First-principles data

According to RPBE + a Boltzmann size-effect model, LiBi (P4/mmm) (averaged over orientations, single crystal with fully diffuse surfaces) (remark: not checked against measurements; its bulk resistivity comes from a calculation that missed its lab check) has a square-wire resistivity at 295 K (5 nm wide) of 37.7 μΩ cm, a square-wire resistivity at 295 K (10 nm wide) of 25.5 μΩ cm, a square-wire resistivity at 295 K (20 nm wide) of 19.5 μΩ cm and a square-wire resistivity at 295 K (50 nm wide) of 16.2 μΩ cm.

At the r2SCAN + a Boltzmann size-effect model level, V₃B₂ (P4/mbm) (single-crystalline, (001) top surface, in-plane current with I ⟂ [100], specularity parameter p = 0 at all surfaces) (remark: not checked against measurements; its bulk resistivity comes from a calculation that missed its lab check) shows a square-wire resistivity at 295 K (5 nm wide) of 57.3 μΩ cm, a square-wire resistivity at 295 K (10 nm wide) of 34.2 μΩ cm and a square-wire resistivity at 295 K (20 nm wide) of 22.6 μΩ cm.

At the r2SCAN + a Boltzmann size-effect model level, Nb₃Be₂ (P4/mbm) (monocrystalline with (001) top facet, current flow along [100], zero surface specularity) (remark: not checked against measurements; its bulk resistivity comes from a calculation that missed its lab check) shows a square-wire resistivity at 295 K (5 nm wide) of 72.0 μΩ cm, a square-wire resistivity at 295 K (10 nm wide) of 59.4 μΩ cm and a square-wire resistivity at 295 K (20 nm wide) of 53.4 μΩ cm.

According to r2SCAN + a Boltzmann size-effect model, Sc3MgRu2 (P4/mmm) ((001) top surface, current along [100], single crystal with fully diffuse surfaces) (remark: not checked against measurements; its bulk resistivity comes from a calculation that missed its lab check) has a square-wire resistivity at 295 K (5 nm wide) of 28.2 μΩ cm, a square-wire resistivity at 295 K (10 nm wide) of 20.5 μΩ cm and a square-wire resistivity at 295 K (20 nm wide) of 16.5 μΩ cm.

At the r2SCAN + a Boltzmann size-effect model level, ZrIr (Cmcm) (single-crystalline, (110) top surface, in-plane current with I ⟂ [001], specularity parameter p = 0 at all surfaces) (remark: not checked against measurements; its bulk resistivity comes from a calculation that missed its lab check) shows a square-wire resistivity at 295 K (5 nm wide) of 155 μΩ cm, a square-wire resistivity at 295 K (10 nm wide) of 98.6 μΩ cm and a square-wire resistivity at 295 K (20 nm wide) of 69.5 μΩ cm.

At the r2SCAN + a Boltzmann size-effect model level, Ca2Pd3Ge (R-3m) ((11-20) top surface, current in that plane and perpendicular to [1-10-1], single crystal with fully diffuse surfaces) (remark: not checked against measurements; its bulk resistivity comes from a calculation that missed its lab check) shows a square-wire resistivity at 295 K (5 nm wide) of 67.8 μΩ cm, a square-wire resistivity at 295 K (10 nm wide) of 40.4 μΩ cm and a square-wire resistivity at 295 K (20 nm wide) of 26.7 μΩ cm.

According to PBEsol + a Boltzmann size-effect model, B19 MoRh (Pmma) (single-crystalline, (001) top surface, in-plane current with I ⟂ [010], specularity parameter p = 0 at all surfaces) (remark: not checked against measurements; its bulk resistivity comes from a calculation that missed its lab check; the lattice has imaginary phonons at 295 K in one or more functionals) has a square-wire resistivity at 295 K (5 nm wide) of 21.4 μΩ cm, a square-wire resistivity at 295 K (10 nm wide) of 16.5 μΩ cm and a square-wire resistivity at 295 K (20 nm wide) of 13.9 μΩ cm.

According to r2SCAN + spin-orbit coupling + a Boltzmann size-effect model, tetragonal TaNi₃ (grain-boundary-free, perfectly rough surfaces (p = 0), orientationally averaged) (remark: not checked against measurements; its bulk resistivity comes from a calculation that missed its lab check) has a square-wire resistivity at 295 K (5 nm wide) of 37.0 μΩ cm, a square-wire resistivity at 295 K (10 nm wide) of 23.3 μΩ cm, a square-wire resistivity at 295 K (20 nm wide) of 16.3 μΩ cm and a square-wire resistivity at 295 K (50 nm wide) of 12.2 μΩ cm.